Simulation summary

Crystal  Symmetry  Case  Method  Result
ordered MgS0.5Se0.5  R-3m, rhombohedral  +1% biaxial strain parallel to (0001)  r²SCAN  strain energy 1.840 meV/atom; average in-plane stress (tensile positive) 1.584 GPa
Sn5Ge4Si3  Cm, monoclinic  -  HSEsol  average volume per atom 26.2 Å^3/atom
ordered Ga0.4Al0.6As  I-4m2, tetragonal  -  HSE06  calculated minimum direct band gap 1.990 eV
Hf2Zr3VN6  P-62m, hexagonal  -  TM  magnetic moment per atom 0.08 μ_B/atom